{"compound": "Sc5SiSe5", "space_group": "C2/m", "system": "(101) surface", "method": "DFT (r2SCAN)", "surface energy per unit area [J/m^2]": 0.62}
{"compound": "InCsF₃(331) slab", "space_group": "No. 225", "method": "DFT (r2SCAN)", "surface energy per unit area [J/m^2]": 0.23}
{"compound": "Zr₃AsTe₃(202̄1) slab", "space_group": "No. 176", "method": "DFT (r2SCAN)", "surface energy per unit area [J/m^2]": 0.75}
{"compound": "La₃PI₃(110) slab", "space_group": "No. 214", "method": "DFT (r2SCAN)", "surface energy per unit area [J/m^2]": 0.43}
{"compound": "V5Si4", "space_group": "P41212", "system": "(101) surface", "method": "DFT-PBEsol", "surface energy per unit area [J/m^2]": 2.30}
{"compound": "Tl₃SiTe₃(111) slab", "space_group": "No. 2", "method": "r2SCAN+rVV10", "surface energy per unit area [J/m^2]": 0.34}
{"compound": "Hf₅Si₃(101̄1) slab", "space_group": "No. 193", "method": "DFT (r2SCAN)", "surface energy per unit area [J/m^2]": 2.20}
{"compound": "Sc4SbTe3", "space_group": "I4/mmm", "system": "(100) surface", "method": "DFT (r2SCAN)", "surface energy per unit area [J/m^2]": 0.45}
{"compound": "NbBaS₃(112̄0) slab", "space_group": "No. 194", "method": "DFT-PBEsol", "surface energy per unit area [J/m^2]": 0.33}
{"compound": "Tl2PbSb", "space_group": "Pbcm", "system": "(110) surface", "method": "r2SCAN+rVV10", "surface energy per unit area [J/m^2]": 0.42}
{"compound": "Mo₃Nb₈MnO₃₂(001) slab", "space_group": "No. 1", "method": "DFT (r2SCAN)", "remark": "may be polar", "surface energy per unit area [J/m^2]": 0.70}
{"compound": "inverse spinel Al₂NiO₄(110) slab", "space_group": "No. 74", "method": "DFT (r2SCAN)", "surface energy per unit area [J/m^2]": 1.76}
{"compound": "Sc3As2S", "space_group": "Immm", "system": "(103) surface", "method": "DFT (r2SCAN)", "surface energy per unit area [J/m^2]": 0.69}
{"compound": "monoclinic NbAlO₄(110) slab", "space_group": "No. 12", "method": "DFT (r2SCAN)", "surface energy per unit area [J/m^2]": 0.98}
{"compound": "NaCl-type HgPo(331) slab", "method": "DFT (r2SCAN)", "surface energy per unit area [J/m^2]": 0.22}
{"compound": "RuBi₂₄Te₂₃Se₂₄(001) slab", "space_group": "No. 8", "method": "r2SCAN+rVV10", "remark": "perhaps lowered by a distortion", "surface energy per unit area [J/m^2]": 0.38}